hydroxylated α-cristobalite SiO2(101) (4.9 OH/nm², single silanols), etch step H(g) → H (on the site's own Si), with the surface's Si-C parted (the first reaction of H• near the Si-O back bond of (*CH2)2(*O)SiF; CH2 in place of two of the site's O neighbours), 1.63 nm² surface cell by HSE06-D3(BJ)//r2SCAN+rVV10 (remark: not checked against measurements) -> adsorption energy before reaction (negative if bound) -0.08 eV, reaction energy (from the separated reactants to the product) 0.22 eV